Relaxed structures from a DFT study of randomly placed La atoms on Al sites in Al2La (Fd-3m); 5.9 per 100 lattice sites, or 9% of the Al sites

They can include metastable forms, forms that only their symmetry keeps from distorting, and reference structures, such as a clean host or a free molecule. Many lattices were held, and may come from another functional. Learned potentials proposed many of the starting structures, and made any amorphous part.

A periodic cell (124 Al and 80 La atoms), relaxed in PBEsol with the lattice free:
204
Lattice="4.1156 -12.378 8.2471 -12.3004 -8.1904 -4.0547 8.2489 -8.1771 -16.3918" pbc="T T T"
Al -3.116 -15.303 -19.379
Al 3.186 -11.26 -17.372
Al -1.06 -15.277 -17.314
La -4.105 -16.413 -16.282
La 0.202 -12.307 -16.347
Al -3.068 -19.469 -15.308
Al 3.173 -13.344 -15.324
Al 5.187 -11.278 -15.341
Al 7.161 -9.19 -15.308
Al -1.117 -17.384 -15.217
Al 1.058 -15.29 -15.235
Al -5.193 -13.385 -15.12
La -2.042 -22.47 -14.282
La 2.152 -18.491 -14.251
La 6.202 -14.353 -14.327
La -2.027 -14.311 -14.151
La 2.179 -10.457 -14.245
Al 1.065 -21.478 -13.267
Al -1.015 -19.46 -13.266
Al 5.168 -17.41 -13.324
Al 3.134 -15.378 -13.272
Al 9.234 -13.31 -13.298
Al 7.202 -11.261 -13.287
Al 5.206 -9.295 -13.251
Al -3.048 -17.43 -13.241
Al -5.105 -15.445 -13.212
Al -7.076 -13.366 -13.209
Al 1.11 -13.407 -13.218
Al -0.915 -11.417 -13.119
La 0.018 -24.502 -12.263
La 4.183 -20.529 -12.28
La 0.05 -16.421 -12.292
La 8.256 -16.407 -12.312
La 4.165 -12.33 -12.292
La -4.074 -12.427 -12.176
Al -1.01 -21.434 -11.273
Al 1.074 -19.447 -11.271
Al 3.139 -17.441 -11.289
Al 5.176 -15.358 -11.292
Al 7.206 -13.331 -11.288
Al 3.093 -25.607 -11.16
Al 5.184 -23.564 -11.17
Al -5.096 -17.425 -11.197
Al -3.027 -15.43 -11.181
Al -0.937 -13.409 -11.166
Al -7.059 -11.346 -11.206
Al 5.203 -7.283 -11.187
Al 1.101 -11.437 -11.134
Al 3.177 -9.41 -11.117
La -1.931 -18.39 -10.264
La 6.266 -18.326 -10.327
La 2.073 -22.419 -10.228
La -6.095 -14.41 -10.156
La 2.125 -14.424 -10.189
La -2.043 -10.398 -10.182
La 6.254 -10.338 -10.165
Al -1.15 -23.368 -9.257
Al 5.286 -21.558 -9.259
Al -2.971 -21.399 -9.275
Al -5.037 -19.376 -9.254
Al 3.136 -19.389 -9.294
Al 1.071 -17.442 -9.204
Al 9.268 -17.359 -9.189
Al -0.962 -15.423 -9.176
Al 7.215 -15.346 -9.249
Al -3.025 -13.404 -9.155
Al 5.157 -13.331 -9.231
Al -5.054 -11.356 -9.166
Al 3.165 -11.384 -9.175
Al 11.277 -19.435 -9.091
Al 1.113 -9.541 -9.142
Al -1.38 -7.328 -9.111
La 0.966 -25.388 -8.998
La 4.062 -16.285 -8.293
La 0.063 -20.519 -8.173
La 8.261 -20.537 -8.173
La 8.187 -12.293 -8.202
La 4.142 -8.258 -8.199
La -4.07 -16.46 -8.123
La 0.032 -12.391 -8.105
La -8.11 -12.311 -8.141
La -4.111 -8.373 -8.087
Al 5.226 -19.157 -7.521
La 1.004 -7.083 -7.378
Al 7.233 -17.305 -7.262
Al -2.815 -19.363 -7.208
Al -7.174 -15.38 -7.158
Al 9.257 -15.304 -7.229
Al 5.147 -11.274 -7.163
Al -0.91 -17.433 -7.144
Al 1.074 -15.407 -7.143
Al -5.093 -13.363 -7.143
Al 3.114 -13.345 -7.134
Al -3.052 -11.36 -7.105
Al -1.097 -9.376 -7.101
Al 3.277 -5.077 -7.136
La -9.234 -9.231 -6.966
La 3.347 -21.416 -6.893
Al 1.072 -23.528 -6.726
La 6.27 -14.219 -6.254
La -6.132 -18.358 -6.173
La -1.932 -14.336 -6.158
La 2.136 -18.481 -6.141
La 10.194 -18.467 -6.09
La 2.12 -10.365 -6.051
La -1.946 -22.619 -5.994
La -6.069 -10.34 -6.025
La -2.178 -6.126 -6.049
Al 5.24 -17.097 -5.386
Al -5.049 -15.295 -5.208
Al 3.125 -15.328 -5.169
Al -0.926 -19.507 -5.084
Al -2.917 -17.405 -5.145
Al -7.159 -13.383 -5.089
Al 1.048 -13.346 -5.096
Al -1.012 -11.335 -5.056
Al 5.146 -9.224 -5.128
Al 3.154 -7.194 -5.076
La 6.879 -19.625 -5.017
Al -9.27 -11.461 -4.953
Al -3.051 -9.308 -5.039
Al -5.01 -7.311 -5.027
Al 1.017 -5.128 -5.01
Al 0.985 -21.603 -4.879
Al -11.445 -9.161 -4.887
La 0.035 -16.404 -4.077
La 8.352 -16.43 -4.11
La -4.044 -12.422 -4.101
La 4.058 -12.249 -4.123
La -0.026 -8.253 -4.051
La -3.836 -20.605 -3.983
La -8.188 -8.232 -3.936
La 4.052 -20.816 -3.589
La 3.294 -17.788 -3.179
Al 5.161 -15.372 -3.117
Al -2.942 -15.309 -3.088
Al -7.133 -11.46 -3.114
Al -4.975 -9.327 -3.071
Al 3.065 -9.234 -3.085
La -5.21 -17.378 -2.981
Al -9.286 -13.365 -3.005
Al -1.017 -13.326 -3.048
Al 1.021 -11.296 -3.047
Al -3.021 -7.218 -3.004
Al -1.032 -5.171 -3.007
Al 0.942 -3.233 -3.021
Al -0.95 -21.681 -2.927
Al 0.898 -19.68 -2.893
La 7.296 -13.221 -2.854
La -1.922 -18.468 -2.091
La 1.961 -14.435 -2.102
La 2.061 -6.213 -2.053
La 6.406 -18.458 -2.034
La -10.336 -10.258 -2.043
La -2.008 -10.277 -1.996
La -6.079 -6.144 -2.006
La -6.19 -14.28 -1.922
Al 4.925 -13.509 -1.053
Al 3.003 -11.263 -1.09
Al -2.93 -21.671 -0.987
Al 1.016 -17.491 -0.968
Al -1.013 -15.39 -1.018
Al -3.03 -13.338 -0.991
Al -4.984 -11.408 -1.016
La -7.214 -9.313 -0.997
Al 0.989 -9.223 -1.035
Al -1.026 -7.185 -1.008
Al -3.045 -5.137 -0.98
Al -4.839 -19.575 -0.918
Al 7.336 -15.554 -0.907
Al -9.304 -15.297 -0.922
Al -7.36 -17.28 -0.787
La 3.955 -8.139 -0.075
La 4.167 -16.524 0.033
La -4.081 -16.332 0.043
La -0.006 -12.27 -0.042
La -8.277 -12.352 0.091
La -4.057 -8.173 0.067
La -0.061 -4.143 0.075
Al 3.074 -13.588 0.838
Al -2.827 -19.634 0.877
Al -0.92 -17.514 0.908
Al 1.06 -15.506 0.971
Al -3.067 -11.293 1.038
Al -1.045 -9.201 1.014
Al 0.979 -7.157 1.025
Al -7.246 -15.308 1.119
Al -5.127 -13.333 1.08
La 5.176 -11.394 1.163
La 6.154 -14.62 2.042
La -2.039 -14.39 2.034
La -6.326 -18.432 2.14
La 2.01 -10.103 2.063
La -3.109 -17.568 2.992
Al 3.14 -15.573 3.142
Al -5.212 -15.306 3.145
La 1.133 -13.234 3.087
Al -1.123 -11.189 3.054
La 0.057 -16.497 4.218
La 4.085 -12.335 4.348
Al -1.049 -13.362 5.244
Al 3.022 -9.146 5.22
Al 1.036 -11.176 5.314
La 2.097 -14.442 6.275

A periodic cell (124 Al and 80 La atoms), relaxed in PBEsol with the lattice free:
204
Lattice="8.2348 -12.3347 4.1387 -16.4512 -4.117 4.0856 -0.0262 -8.1909 -16.4054" pbc="T T T"
Al -0.831 -9.184 -15.138
La -6.19 -10.198 -14.248
Al -9.221 -11.344 -13.291
Al 3.085 -15.34 -13.226
Al 1.043 -13.308 -13.207
Al -0.964 -11.25 -13.204
Al -3.123 -9.099 -13.231
La 0.006 -16.331 -12.183
La -4.145 -12.34 -12.217
La -12.273 -12.235 -12.219
La -0.005 -8.109 -12.229
Al -3.144 -7.154 -11.275
Al -5.219 -17.384 -11.231
Al -3.134 -15.356 -11.193
Al 5.138 -15.342 -11.191
Al -9.234 -13.326 -11.226
Al -1.04 -13.308 -11.189
Al -7.206 -11.292 -11.248
Al 0.974 -11.247 -11.246
Al -5.181 -9.216 -11.245
Al 3.099 -17.347 -11.149
Al -11.18 -15.385 -11.109
Al 1.162 -19.406 -11.022
La -2.124 -10.255 -10.273
La -10.219 -18.515 -10.155
La -6.197 -14.332 -10.207
La 1.993 -14.347 -10.226
La -10.288 -10.328 -10.226
La -2.096 -18.371 -10.148
La 6.128 -18.393 -10.136
La -14.351 -14.382 -10.147
Al -3.097 -21.699 -9.257
Al -5.296 -19.463 -9.283
Al 2.926 -11.255 -9.328
Al 0.923 -9.214 -9.275
Al -7.242 -17.393 -9.216
Al -9.241 -15.381 -9.185
Al -1.05 -15.324 -9.184
Al -11.312 -13.306 -9.184
Al -3.111 -13.323 -9.205
Al -13.41 -11.285 -9.2
Al -5.163 -11.289 -9.223
Al -7.212 -9.27 -9.23
Al -1.114 -7.179 -9.241
Al 3.091 -19.425 -9.122
Al 1.052 -17.349 -9.143
La 0.03 -20.574 -8.227
La -4.175 -16.338 -8.214
La -8.238 -12.309 -8.203
La -0.032 -12.293 -8.171
La -4.159 -8.242 -8.225
La -8.173 -20.464 -8.122
La -12.317 -16.373 -8.125
La 4.134 -16.367 -8.116
Al 0.878 -7.166 -7.295
La -3.103 -19.482 -7.178
Al -9.26 -17.431 -7.153
Al -7.227 -15.378 -7.17
Al -13.427 -13.308 -7.213
Al -5.173 -13.342 -7.187
Al -11.328 -11.27 -7.207
Al -3.131 -11.324 -7.209
Al -9.27 -9.266 -7.195
Al -1.135 -9.254 -7.24
Al -7.247 -7.242 -7.225
Al -7.158 -23.609 -7.071
Al -5.254 -21.646 -7.127
Al 7.152 -17.448 -7.131
Al -0.962 -17.322 -7.122
Al 0.976 -15.399 -7.142
Al 2.927 -13.473 -7.132
La 1.955 -18.528 -6.155
La -2.135 -14.389 -6.161
La -10.31 -14.317 -6.201
La 1.78 -10.371 -6.215
La -6.203 -10.318 -6.202
La -2.099 -6.255 -6.168
La -6.28 -18.428 -6.075
La -14.419 -10.236 -6.142
La 6.199 -14.442 -5.938
Al -11.328 -17.539 -5.179
Al -7.219 -13.354 -5.188
Al -9.282 -11.262 -5.189
Al -3.141 -9.303 -5.218
Al -11.31 -9.228 -5.178
Al -5.225 -7.264 -5.218
Al 1.118 -5.168 -5.23
Al -9.257 -19.499 -5.064
Al 5.048 -17.542 -5.118
Al 2.953 -15.496 -5.137
Al -5.19 -15.392 -5.136
Al 0.913 -13.4 -5.105
Al -1.129 -11.358 -5.148
Al -7.231 -21.546 -5.045
Al -0.95 -19.535 -5.019
Al -3.096 -17.337 -5.012
La -12.399 -12.274 -4.322
La -4.117 -12.398 -4.18
La 3.987 -12.273 -4.158
La 0.051 -8.356 -4.184
La -8.326 -8.174 -4.197
La -4.338 -4.18 -4.202
La -8.171 -16.463 -4.119
La -4.166 -20.566 -4.008
La -0.006 -16.42 -4.017
Al -5.258 -9.225 -3.268
Al -3.229 -7.342 -3.278
Al 4.844 -15.6 -3.224
Al -7.33 -11.255 -3.248
Al -13.366 -9.13 -3.213
Al -0.747 -5.129 -3.199
Al 2.969 -17.594 -3.113
Al -5.16 -17.437 -3.062
Al -3.114 -15.428 -3.063
Al -1.093 -13.392 -3.089
Al -9.204 -13.267 -3.139
Al 0.939 -11.368 -3.092
Al -11.281 -7.174 -3.131
Al -9.269 -5.156 -3.132
Al -7.196 -19.506 -3.041
La -11.43 -15.403 -3.005
Al 3.082 -9.347 -2.997
La -2.073 -10.306 -2.155
La -6.259 -6.234 -2.182
La -1.985 -1.964 -2.195
La -2.101 -18.513 -2.105
La -6.199 -14.397 -2.137
La 1.908 -14.421 -2.098
La -10.205 -10.233 -2.108
La 2.161 -6.213 -2.055
La -13.171 -11.513 -1.254
La 7.09 -15.397 -1.194
La 5.135 -13.289 -1.197
Al -5.315 -3.038 -1.201
Al -7.332 -9.127 -1.102
Al -9.237 -7.168 -1.054
La -1.048 -7.246 -1.068
Al -11.243 -5.151 -1.057
La -3.064 -5.127 -1.129
Al -5.126 -19.501 -1.028
Al 0.952 -17.536 -1.05
Al -7.083 -17.443 -1.038
Al -1.084 -15.457 -1.032
Al -9.06 -15.363 -0.973
Al -3.03 -13.476 -0.99
La -5.218 -11.313 -1.038
Al 2.925 -11.228 -0.989
Al 1.082 -9.366 -0.96
Al -10.922 -13.402 -0.781
La -8.251 -20.527 -0.121
La -4.088 -16.455 0.015
La -0.076 -12.352 -0.034
La -12.196 -8.268 -0.046
La -4.239 -8.285 0.041
La 4.032 -8.086 -0.029
La -8.154 -4.162 -0.006
La -8.112 -12.291 0.096
La 0.201 -4.058 0.078
Al -8.979 -17.291 0.898
Al -15.335 -7.132 0.886
La -3.069 -2.989 0.911
Al -7.061 -15.352 1.018
Al 0.955 -15.45 0.973
Al 2.935 -13.328 1.007
Al 4.898 -11.096 0.982
Al -9.168 -9.232 1.042
Al -13.294 -5.079 0.95
Al -11.13 -11.332 1.095
Al -3.048 -11.343 1.105
Al -1.02 -9.309 1.144
Al -7.205 -7.183 1.063
Al -5.026 -13.448 1.159
Al 1.105 -7.191 1.193
Al -5.229 -5.24 1.16
Al 3.179 -5.221 1.272
La -5.995 -18.457 2.04
La -10.176 -6.122 2.014
La -1.99 -14.507 2.098
La -10.154 -14.367 2.129
La -6.127 -10.208 2.13
La 2.09 -10.234 2.199
La -2.011 -6.244 2.237
Al 1.072 -13.474 3.035
Al -5.024 -15.415 3.111
Al -7.114 -13.308 3.102
La 6.988 -11.385 3.124
Al -9.173 -11.311 3.099
Al -11.075 -9.369 3.129
Al 5.024 -9.081 3.098
La -13.261 -7.329 3.106
Al -7.2 -5.152 3.123
Al -15.305 -5.08 3.053
Al -3.176 -9.162 3.169
Al -5.173 -7.208 3.167
La -1.016 -11.334 3.402
La -8.05 -16.303 4.077
La 3.883 -12.248 4.131
La -8.239 -8.203 4.141
La -4.141 -12.38 4.234
Al -9.248 -13.236 5.087
Al -7.171 -11.255 5.141
Al -3.04 -15.459 5.16
Al -0.968 -13.608 5.303
La -6.148 -14.393 6.088

A periodic cell (124 Al and 80 La atoms), relaxed in PBEsol with the lattice free:
204
Lattice="-0.0329 16.414 -0.0265 4.1624 -4.0853 -16.4629 -16.3776 -4.0643 -4.0528" pbc="T T T"
Al -11.298 1.05 -19.452
Al -9.248 3.072 -19.48
Al -9.163 -5.03 -19.444
Al -11.22 -7.019 -19.271
La -6.193 1.991 -18.62
La -6.191 -6.033 -18.41
La -10.224 -2.039 -18.428
La -10.163 6.135 -18.357
Al -2.903 2.904 -17.66
Al -2.969 -5.206 -17.578
Al -5.183 -2.98 -17.615
La -4.937 5.181 -17.612
Al -7.172 -0.959 -17.533
Al -0.967 0.987 -17.504
Al -9.242 1.071 -17.5
Al -0.952 9.222 -17.467
Al -11.212 -5.073 -17.373
Al -11.258 3.104 -17.444
Al -7.209 7.347 -17.435
Al -9.175 9.312 -17.393
La -4.075 0.021 -16.527
La -12.329 0.106 -16.485
La 0.118 -4.167 -16.436
La -8.067 -4.036 -16.433
La -0.132 4.091 -16.412
La -8.272 4.181 -16.446
La -12.226 8.233 -16.413
La 4.07 8.15 -16.421
La -4.006 8.342 -16.381
La 4.036 -0.128 -16.292
Al -9.228 -0.844 -15.562
Al -11.326 -2.978 -15.475
La -3.07 -3.026 -15.461
La -4.999 3.176 -15.453
Al -5.15 -5.21 -15.36
Al -13.272 -5.112 -15.38
Al -0.872 -0.926 -15.374
Al -7.201 1.026 -15.446
Al 1.042 1.036 -15.399
Al -13.256 3.144 -15.427
Al 3.044 3.061 -15.392
Al -11.24 5.183 -15.392
Al -0.946 7.242 -15.38
Al -9.214 7.255 -15.385
Al 1.057 9.216 -15.395
Al -7.157 9.294 -15.386
Al -2.91 5.365 -15.261
Al 3.007 11.266 -15.292
La -6.067 -1.903 -14.402
La -10.136 2.124 -14.423
La 2.05 6.148 -14.398
La -1.987 10.226 -14.369
La -10.246 10.267 -14.4
La 2.029 -2.028 -14.347
La -1.947 1.993 -14.332
La -6.187 6.328 -14.295
La -9.08 -2.926 -13.383
Al -11.297 -0.84 -13.428
Al 3.084 1.04 -13.357
Al -13.23 1.108 -13.442
Al 1.043 3.09 -13.367
Al -9.192 5.198 -13.366
Al -11.242 7.223 -13.372
Al 3.104 9.221 -13.357
Al -13.273 9.292 -13.365
Al 1.063 11.287 -13.354
Al -0.881 -3.053 -13.266
Al -7.198 3.122 -13.276
Al -0.949 5.158 -13.334
Al -2.991 7.267 -13.296
Al -5.081 9.273 -13.321
Al -7.074 11.219 -13.302
Al -2.979 -0.92 -13.233
Al -5.069 1.02 -13.249
La -12.271 -4.068 -12.385
La -12.158 4.094 -12.435
La -8.125 8.215 -12.376
La 0.058 8.267 -12.353
La -4.091 -4.089 -12.263
La -8.115 0.076 -12.262
La 0.122 0.06 -12.274
La -3.996 4.142 -12.242
Al -13.164 -0.952 -11.41
Al 1.088 5.15 -11.352
Al -13.205 7.23 -11.393
Al -11.27 9.306 -11.367
Al 1.099 -3.068 -11.318
Al -5.039 -0.945 -11.255
Al -2.971 1.023 -11.282
Al -11.152 1.108 -11.347
Al -9.145 3.143 -11.318
Al -0.942 3.081 -11.322
Al -7.118 5.179 -11.334
Al -5.042 7.232 -11.331
Al -3.016 9.292 -11.341
Al -9.182 11.316 -11.273
Al -0.993 11.31 -11.335
Al -7.004 -3.006 -11.158
La -14.171 2.291 -10.567
La -10.117 6.233 -10.366
La -1.923 6.222 -10.41
La 2.097 10.3 -10.36
La -1.979 -2.072 -10.297
La -6.114 2.11 -10.323
La 2.083 2.074 -10.267
La -14.309 10.325 -10.268
La -10.231 -1.95 -10.2
La -6.017 10.322 -10.234
Al -12.965 5.169 -9.498
Al -2.892 3.09 -9.364
Al -5.053 5.253 -9.35
Al 1.088 7.23 -9.411
Al -0.999 9.293 -9.355
Al -13.197 -3.084 -9.269
Al 1.08 -1.037 -9.26
Al -0.948 0.987 -9.282
Al -9.124 1.09 -9.267
Al -11.105 3.137 -9.342
Al -7.016 7.171 -9.3
Al -3.026 11.34 -9.284
Al -5.02 -3.003 -9.238
Al -7.082 -0.93 -9.225
Al -11.352 11.443 -9.244
La -9.212 9.287 -8.964
La -4.011 8.271 -8.382
La 0.067 4.142 -8.346
La -8.2 4.2 -8.262
La -0.003 12.35 -8.324
La -8.199 12.535 -8.267
La -12.078 0.024 -8.242
La -3.992 0.002 -8.207
La -12.292 8.153 -8.173
La -13.643 2.999 -7.467
Al -2.972 5.394 -7.452
Al 1.09 9.209 -7.5
Al -0.977 7.307 -7.398
Al 1.087 0.966 -7.267
Al -13.295 11.346 -7.261
Al -5.017 11.351 -7.258
Al -11.239 -2.971 -7.151
Al -0.958 -1.068 -7.231
Al -9.158 -0.936 -7.17
Al -7.18 1.012 -7.171
Al -11.308 5.108 -7.163
Al -6.819 9.069 -7.213
Al -15.418 9.252 -7.157
Al -3.028 13.359 -7.238
La -4.931 3.169 -7.054
Al -9.338 6.999 -7.053
Al -15.64 0.947 -6.649
La -6.084 -2.003 -6.219
La -2.002 1.86 -6.206
La -10.228 2.06 -6.184
La -2.099 10.231 -6.235
La -14.267 -1.994 -6.062
La -6.192 6.159 -6.114
La -14.454 6.165 -5.966
La -10.522 10.319 -6.027
La -0.972 5.176 -5.152
Al -3.189 7.241 -5.153
Al -1.076 13.374 -5.154
Al -9.311 -2.903 -5.07
Al -3.038 -1.098 -5.128
Al -11.253 -0.951 -5.079
Al -5.12 0.876 -5.051
Al -7.301 3.055 -5.088
La 1.188 3.249 -5.063
Al -9.296 5.08 -5.125
Al -11.379 7.142 -5.103
Al -13.342 9.101 -5.112
Al -5.021 9.153 -5.14
La 0.994 10.985 -5.067
La -7.336 11.16 -5.136
Al -13.36 1.013 -5.016
La -15.335 11.418 -4.997
Al -15.512 3.085 -4.921
La -8.213 8.082 -4.254
La -0.044 0.015 -4.142
La -4.043 12.289 -4.102
La -12.334 12.474 -4.074
La -8.214 0.003 -4.041
La -4.165 4.024 -3.985
La -12.387 4.132 -4.047
La -0.232 8.193 -4.038
Al -5.091 -1.063 -3.086
Al -11.309 1.076 -3.064
Al -9.285 3.094 -3.132
Al -7.206 5.069 -3.141
Al -5.138 7.128 -3.11
Al -11.45 9.233 -3.121
Al -3.109 0.946 -3.043
Al -3.149 9.198 -3.009
Al -1.185 11.255 -2.951
Al -9.471 11.584 -3.04
Al -7.172 13.405 -3.036
Al -1.134 2.995 -2.926
La -6.107 2.078 -2.163
La -6.055 10.277 -2.021
La -2.166 14.351 -2.015
La -2.194 6.205 -1.928
Al -1.196 1.072 -0.967
Al -3.118 3.044 -0.995
Al -3.134 11.254 -0.977
Al -1.174 9.184 -0.932
